Computed values

ε-Ag3Sn; PBEsol; longest Ag–neighbour distance in the first coordination sphere: 3.003 Å
rhombohedral Zn2TiGeO6 [R3]; PBE; incompressibility: 174 GPa
orthorhombic PbGeO4 [Cmmm]; PBE; density: 7.919 g/cm^3; average distance from each atom to its closest neighbor: 1.963 Å; cell length a: 6.676 Å; b: 6.823 Å; cell parameter along the c axis: 3.166 Å; average nearest-neighbor distance at the 6-coordinate Pb site: 2.169 Å
orthorhombic Ga3Al3P4As2 [Pmm2], uniaxial [010] strain of -1%; PBE; atomic volume: 22 Å³/atom
rhombohedral LiPtF6 [R-3]; PBE; theoretical bandgap energy: 0.0 eV
AgGaSSe, free-standing 2D crystal; BLYP; near-Fermi-level density of states (DOS, window half-width ≈ 0.2 eV): 0.743 states/eV per atom
rock-salt InN [Fm-3m]; PBE; incompressibility: 160 GPa [experiment: bulk modulus 163 GPa (rock-salt, high-pressure phase, zero-pressure value, energy-dispersive XRD)]
rhombohedral Ta2Mo4Co7 [R3m]; PBEsol; net magnetic moment μ: 0.0 μB per atom